First-principles data

Crystal, Space group, Functional, Remark, Highest zone-center phonon [cm⁻¹]
Cu7Pd2Sn3, P3m1, SevenNet-0 (machine-learned potential), without LO-TO splitting, 174